Computed values

crystal & case & theory & E_⊥(Ir) at t = 16.89 fs [eV] & E_⊥(Ir) at t = 35.63 fs [eV] & E_⊥(Ir) at t = 52.81 fs [eV] & E_⊥(Ir) at t = 76.56 fs [eV] & E_⊥(Ir) at t = 106.38 fs [eV] & E_⊥(Ir) at t = 142.19 fs [eV] \\
\hline
bare Ir(111) surface & recoil ejection of Ir from the surface, outermost iridium atom, bonded to 9 Ir neighbors in the surface, launched outward along the normal with 9.783 eV, 0.76 nm² surface cell at 0 K, one trajectory & r2SCAN molecular dynamics & 8.84 & 7.40 & 5.99 & 4.06 & 2.39 & 1.38 \\